r2SCAN meta-GGA run on cubic CaSiO3 perovskite (Pm-3m) finished: shear modulus (Hill average) = 170.8 GPa, Young's modulus (Hill average) = 415.4 GPa, elastic constant C11 = 391.1 GPa, elastic constant C12 = 169.9 GPa, elastic constant C44 = 228.6 GPa, Poisson's ratio (Hill average) = 0.216